Within HSE06, CsSbS2 (R3m) is found to have a hole conductivity effective mass (directional harmonic mean) of 1.429 m0.

ordered HfSi0.5Ge0.5O4 (I-4m2) (1 + 1 superlattice) was studied in HSE06, where its hole conductivity effective mass (directional harmonic mean) equals 2.661 m0.

NaCaCl3 (R3c) was studied in r2SCAN, where its hole conductivity effective mass (directional harmonic mean) equals 1.433 m0.

Within HSE06, ordered CaGe0.5Si0.5N2 (I-4) (remark: doubtful) is found to have a hole conductivity effective mass (directional harmonic mean) of 1.029 m0.